Task: estimate the GGA-PBEsol result for the (101) surface plane of Ti2V2C3 (C2/m).
Answer: surface energy σ 2.45 J m⁻²

Q: What does r²SCAN give for the (100) surface plane of antiperovskite Nd3AlC?
A: The surface energy σ is 0.91 J m⁻².

Task: estimate the r²SCAN result for the (111) surface of Hf3CdN (Pm-3m).
Answer: surface energy σ 1.85 J m⁻²

Task: estimate the r2SCAN+U result for the (110) surface plane of manganese tellurite (Pnma).
Answer: surface energy σ 0.47 J m⁻²

Task: estimate the r²SCAN result for the (103) surface plane of Pa2Mo (I4/mmm).
Answer: surface energy σ 1.64 J m⁻²

Task: estimate the r²SCAN result for the (110) surface plane of Nb2NiSi2 (Immm) (NM calculation).
Answer: surface energy σ 2.39 J m⁻²

Q: What does r²SCAN give for the (210) surface plane of A15 Mo3Ge (Pm-3n)?
A: The surface energy σ is 2.66 J m⁻².

Task: estimate the r2SCAN+rVV10 result for the (001) surface plane of yttrium borate (Pnma).
Answer: surface energy σ 1.01 J m⁻²

Q: What does r²SCAN give for the (100) surface plane of Ti4ON (I4_1md)?
A: The surface energy σ is 2.34 J m⁻².

Q: What does r2SCAN+rVV10 give for the (20-1) surface plane of Cd2Sn2SbAs3 (C2)?
A: The surface energy σ is 0.70 J m⁻².

Task: estimate the r²SCAN result for the (001) surface plane of ScMgCo4B4 (P4/mmm) (NM calculation).
Answer: surface energy σ 1.62 J m⁻²

Task: estimate the r²SCAN result for the (10-13) surface plane of AlHf4N3 (P6_3/mmc).
Answer: surface energy σ 2.18 J m⁻²

Task: estimate the r²SCAN result for the (110) surface plane of Pd2AgBi (Fm-3m).
Answer: surface energy σ 0.82 J m⁻²

Q: What does r²SCAN give for the (011) surface plane of RuIn32As7P24 (P1)?
A: The surface energy σ is 0.66 J m⁻².

Task: estimate the r²SCAN result for the (100) surface of La2MgRu2 (P4/mbm).
Answer: surface energy σ 0.79 J m⁻²

Task: estimate the r²SCAN result for the (210) surface plane of double perovskite Ba2CaIrO6.
Answer: surface energy σ 1.23 J m⁻²

Task: estimate the r²SCAN result for the (100) surface of LuRh3B (Pm-3m).
Answer: surface energy σ 2.25 J m⁻²

Q: What does r²SCAN give for the (011) surface plane of orthorhombic perovskite potassium niobate (remark: may be polar)?
A: The surface energy σ is 0.80 J m⁻².

Q: What does r2SCAN+rVV10 give for the (120) surface of Nb2SeF14 (P21/c)?
A: The surface energy σ is 0.15 J m⁻².

Q: What does r²SCAN give for the (310) surface plane of spinel nickel germanate?
A: The surface energy σ is 1.80 J m⁻².

Task: estimate the r²SCAN result for the (11-1) surface of Co3AlSi5 (C2/c) (no spin).
Answer: surface energy σ 1.94 J m⁻²

Task: estimate the r2SCAN+rVV10 result for the (110) surface of Sr3Nb4O12 (Im-3).
Answer: surface energy σ 1.62 J m⁻²

Task: estimate the r²SCAN result for the (100) surface plane of Zr8C2O (C2/m).
Answer: surface energy σ 1.89 J m⁻²

Q: What does r²SCAN give for the (001) surface plane of FeZn (P4/mmm)?
A: The surface energy σ is 1.96 J m⁻².

Q: What does r2SCAN+rVV10 give for the (011) surface of Cs2PbO2 (P-1)?
A: The surface energy σ is 0.20 J m⁻².

Task: estimate the GGA-PBEsol result for the (101) surface of SnGe2Si (I-42d).
Answer: surface energy σ 0.96 J m⁻²

Task: estimate the r²SCAN result for the (110) surface plane of Hf3Al3C (Fd-3m).
Answer: surface energy σ 1.98 J m⁻²

Q: What does r2SCAN+rVV10 give for the (010) surface plane of Zn2PN3 (Cmc2_1)?
A: The surface energy σ is 1.83 J m⁻².

Q: What does r2SCAN+rVV10 give for the (110) surface of TlGaTe2 (I4/mcm)?
A: The surface energy σ is 0.31 J m⁻².

Q: What does r²SCAN give for the (10-14) surface plane of Ta2W5 (R-3m)?
A: The surface energy σ is 3.65 J m⁻².

Q: What does GGA-PBEsol give for the (100) surface plane of HfZnAl (Imma)?
A: The surface energy σ is 1.99 J m⁻².

Task: estimate the r²SCAN result for the (100) surface plane of Ti7AgAl24 (P4/mmm).
Answer: surface energy σ 1.77 J m⁻²